Compound	Symmetry	System	Functional	Remark	Result
(100)-oriented silicon (2x1 reconstruction, each dimer atom passivated by one hydrogen atom)	-	ordered monolayer of the alkene C8H3F5 (Si-H* + R-CH=CH2 → Si-CH2CH2R*, R = pentafluorophenyl), 3.38 molecules per nm², 2 per cell	r²SCAN+rVV10 on rev-vdW-DF2 geometries	not checked against measurements	average reaction energy per adsorbate (uncoated surface and gas as reference, negative = favourable) -1.88 eV
a single Rh adatom on Rh(100)	-	-	r²SCAN+rVV10	the program warned about an electronic state	nearest-neighbour distance to Rh at the preferred adsorption site 2.51 Å; vertical adatom height in the most favourable adsorption site, referenced to the clean surface's outermost atom 1.66 Å; Bader charge at the lowest-energy site 0.00 e; abs(μ_spin) on the adatom (Hirshfeld, lowest site) 0.93 μB
N_O in a-Ga2O3	-	at an O site originally bonded to Ga at 1.85 Å, Ga at 1.85 Å, Ga at 1.96 Å, Fermi level at the conduction band minimum, against ½N2 and ½O2	HISS	a learned potential made the glass; not checked against measurements, and a related check on crystals missed; a single hole may be bound too weakly; one site in one model	E_form, charge state 0 5.11 eV
gas-phase reaction Ti(OMe)3(OiPr) → Ti(OMe)3 + OiPr	-	-	ωB97M-V//PBE0-D3(BJ)	not checked against measurements; unsure, as CCSD(T) disagrees	reaction enthalpy for bond cleavage at 298 K 382.2 kJ mol⁻¹; ΔG_rxn at 298 K and 1 bar 320 kJ mol⁻¹; ΔG_rxn at 500 K and 1 bar 275 kJ mol⁻¹; ΔG_rxn at 700 K and 1 bar 229 kJ mol⁻¹
an isolated pair of neutral Ni and Ge atoms	-	lowest electronic state found, the interaction energy over the bare nuclei's repulsion	scalar-relativistic r²SCAN	not checked against measurements	φ(r = 1.2 Å) 0.00309; φ(r = 1.3 Å) 0.00195; φ(r = 1.4 Å) 0.00114; φ(r = 1.5 Å) 0.000580; φ(r = 1.6 Å) 0.000191; φ(r = 1.8 Å) -0.000251
rhombohedral LiTaO3 (lithium metatantalate)	R3c, No. 161	LiNbO3-type structure, in tension along [10-1-1], other stresses relaxed	GGA-PBEsol	not checked against measurements	nominal tensile strain at the stress maximum 8.5 %
hydroxylated α-Al2O3(0001) (15.3 bridging OH/nm²)	-	band of the bend of OH bonded to two Al (the highest in wavenumber of 3 such; 4 modes per cell) at the reacting site before the step O-H* + O-HfCl3* → (O)2HfCl2* + HCl (earlier: HfCl4 binds at O-H and loses Cl as HCl), 1.4 nm² cell	GGA-PBEsol	such values missed their lab check in r2SCAN+rVV10	harmonic vibrational frequency (intensity-weighted average) 925 cm⁻¹
gaseous Ni(Me-amd)2	-	Me-amd: N,N'-dimethylacetamidinato	ωB97M-V//PBE0-D3(BJ)	-	E(triplet) − E(singlet) 23.8 kJ mol⁻¹